1. interstitial B at the Σ11 (113)[1-10] symmetric tilt grain boundary in fluorite CoSi2, solute concentration per unit boundary area: 1.07 nm⁻²: RPBE (remark: not checked against measurements; the solute's site lies off the boundary plane) minimum E_seg with respect to an equivalent bulk CoSi2 site (negative if bound) -0.18 eV